When an interstitial C atom (C_i) in monoclinic zirconia (charge +2, C1 symmetry, local vibrational mode: the 3rd highest of 3) is calculated with r2SCAN (remark: may lie within the host's longitudinal optical band), the mode kinetic energy fraction on O at 1.31 Å from the defect's C is 0.45, the mode kinetic energy fraction on O at 1.32 Å from the defect's C is 0.40 and the proportion of the vibrational mode's kinetic energy localised on the carbon of the defect is 0.11.
We ran LAK on r2SCAN geometries on the 72 In atoms in a-In2O3 (quenched sample no. 4, free of defects) (remark: such values missed their lab check, which had only other elements; a learned potential made the glass) and found that its mean abs(C_Q) of In-115 over all sites is 189 MHz, its average absolute ¹¹⁵In NQCC (C_Q) across the 30 sites bonded to 5 O atoms is 201 MHz and its average absolute ¹¹⁵In NQCC (C_Q) across the 40 sites bonded to 6 O atoms is 183 MHz.
When a Ga atom (bonded to 4 O; 3.86 Å from the defect) at an O vacancy holding two H (charge +2; as one H on metal and a hydroxyl; the missing O was bonded to 1 In, 1 Ga and 1 Zn; nearest metals Ga at 2.1 Å, Zn at 2.5 Å, In at 2.7 Å, Zn at 3.3 Å and Ga at 3.5 Å) in non-crystalline In–Ga–Zn oxide with [In]:[Ga]:[Zn] = 1:3:6 is calculated with r2SCAN (remark: not checked against measurements; a learned potential made the glass; without the cell's charged background, about 0.2 eV higher per unit of positive charge; with the core hole its sign may differ), the Ga 1s binding energy shift without final-state effects, relative to the Ga average in the defect-free film is 0.47 eV and the initial-state Ga 1s core-level binding energy shift relative to the same atom in the defect-free structure is -0.04 eV.
When a Zn atom (neighbours O at 1.93, 1.96 and 2.02 Å; nearest metal Zn at 2.99 Å; 2.16 Å from the defect) at an O vacancy (charge +1; the missing O was bonded to 1 In, 1 Ga and 2 Zn; nearest metals Ga at 1.8 Å, Zn at 2.2 Å, In at 2.5 Å, Zn at 2.6 Å and Zn at 3.2 Å) in non-crystalline In–Ga–Zn oxide with [In]:[Ga]:[Zn] = 1:1:4 is calculated with HSE06 on r2SCAN geometries (remark: not checked against measurements; a learned potential made the glass; the isotropic part lacks core polarization; this form is never the stable one in HSE06), the isotropic part of the ⁶⁷Zn hyperfine interaction is 94.0 MHz, the principal ⁶⁷Zn hyperfine coupling constant of smallest magnitude is 89.0 MHz, the ⁶⁷Zn HFC tensor principal value of intermediate magnitude is 90.0 MHz and the principal ⁶⁷Zn hyperfine coupling constant of largest magnitude is 103 MHz.